Crystal & Space group & Theory & Remark & Result \\
\hline
tetragonal AgGa2AsSe2 & I-4m2, tetragonal & r²SCAN+rVV10 and r²SCAN & signs depend on the cell's orientation & piezoelectric matrix element e15 (stress-charge form) 0.12 C/m²; piezoelectric matrix element e31 (stress-charge form) 0.03 C/m² \\
tetragonal AgInSiSe4 & I-4, tetragonal & r²SCAN+rVV10 and r²SCAN & signs depend on the cell's orientation & piezoelectric matrix element e14 (stress-charge form) 0.23 C/m²; piezoelectric matrix element e15 (stress-charge form) -0.03 C/m²; piezoelectric matrix element e31 (stress-charge form) -0.06 C/m²; piezoelectric matrix element e36 (stress-charge form) 0.10 C/m² \\
beta-AgAlO2 & - & r2SCAN & signs depend on the cell's orientation & piezoelectric matrix element e15 (stress-charge form) -0.06 C/m²; piezoelectric matrix element e24 (stress-charge form) -0.42 C/m²; piezoelectric matrix element e31 (stress-charge form) -0.30 C/m²; piezoelectric matrix element e32 (stress-charge form) -0.30 C/m²; piezoelectric matrix element e33 (stress-charge form) 0.58 C/m² \\
monoclinic Ag3PtF7 & Cm, monoclinic & r2SCAN & signs depend on the cell's orientation & piezoelectric matrix element e11 (stress-charge form) -0.19 C/m²; piezoelectric matrix element e12 (stress-charge form) 0.28 C/m²; piezoelectric matrix element e13 (stress-charge form) 0.21 C/m²; piezoelectric matrix element e15 (stress-charge form) -0.08 C/m²; piezoelectric matrix element e24 (stress-charge form) 0.65 C/m²; piezoelectric matrix element e26 (stress-charge form) -0.28 C/m² \\
cubic NaBaIrH6 & F-43m, cubic & r2SCAN & signs depend on the cell's orientation & piezoelectric matrix element e14 (stress-charge form) -0.50 C/m² \\
monoclinic BaHfGe2O7 & C2, monoclinic & r2SCAN & signs depend on the cell's orientation & piezoelectric matrix element e14 (stress-charge form) -0.01 C/m²; piezoelectric matrix element e16 (stress-charge form) 0.50 C/m²; piezoelectric matrix element e21 (stress-charge form) -0.19 C/m²; piezoelectric matrix element e22 (stress-charge form) -0.42 C/m²; piezoelectric matrix element e23 (stress-charge form) -0.35 C/m²; piezoelectric matrix element e25 (stress-charge form) 0.02 C/m² \\
monoclinic RbZnPO4 & P21, monoclinic & r2SCAN & signs depend on the cell's orientation & piezoelectric matrix element e14 (stress-charge form) 0.08 C/m²; piezoelectric matrix element e16 (stress-charge form) -0.12 C/m²; piezoelectric matrix element e21 (stress-charge form) 0.06 C/m²; piezoelectric matrix element e22 (stress-charge form) 0.43 C/m²; piezoelectric matrix element e23 (stress-charge form) 0.17 C/m²; piezoelectric matrix element e25 (stress-charge form) 0.02 C/m² \\
tetragonal LaBiV2O8 & I-4m2, tetragonal & r2SCAN & signs depend on the cell's orientation & piezoelectric matrix element e15 (stress-charge form) 0.74 C/m²; piezoelectric matrix element e31 (stress-charge form) 1.62 C/m² \\
orthorhombic HgZn3Se4 & Pmn21, orthorhombic & r²SCAN+rVV10 and r²SCAN & signs depend on the cell's orientation & piezoelectric matrix element e15 (stress-charge form) -0.12 C/m²; piezoelectric matrix element e24 (stress-charge form) -0.12 C/m²; piezoelectric matrix element e31 (stress-charge form) -0.16 C/m²; piezoelectric matrix element e32 (stress-charge form) -0.16 C/m²; piezoelectric matrix element e33 (stress-charge form) 0.16 C/m² \\
VMoO5 & Cm & r²SCAN+U+rVV10 and HSE06 & signs depend on the cell's orientation & piezoelectric matrix element e11 (stress-charge form) 0.15 C/m²; piezoelectric matrix element e12 (stress-charge form) 0.61 C/m²; piezoelectric matrix element e13 (stress-charge form) -0.43 C/m²; piezoelectric matrix element e15 (stress-charge form) 0.12 C/m²; piezoelectric matrix element e24 (stress-charge form) 0.12 C/m²; piezoelectric matrix element e26 (stress-charge form) -0.08 C/m² \\
monoclinic La3YSc4O12 & Pm, monoclinic & r2SCAN & signs depend on the cell's orientation & piezoelectric matrix element e11 (stress-charge form) -0.35 C/m²; piezoelectric matrix element e12 (stress-charge form) -0.09 C/m²; piezoelectric matrix element e13 (stress-charge form) 0.12 C/m²; piezoelectric matrix element e15 (stress-charge form) -0.08 C/m²; piezoelectric matrix element e24 (stress-charge form) -0.28 C/m²; piezoelectric matrix element e26 (stress-charge form) -0.27 C/m² \\
triclinic La5Mo4O16 & P1, triclinic & r²SCAN+U and PBEsol+U & signs depend on the cell's orientation & piezoelectric matrix element e21 (stress-charge form) 0.01 C/m²; piezoelectric matrix element e22 (stress-charge form) 0.14 C/m²; piezoelectric matrix element e23 (stress-charge form) 0.03 C/m²; piezoelectric matrix element e24 (stress-charge form) -0.18 C/m²; piezoelectric matrix element e25 (stress-charge form) 0.10 C/m²; piezoelectric matrix element e26 (stress-charge form) 0.05 C/m² \\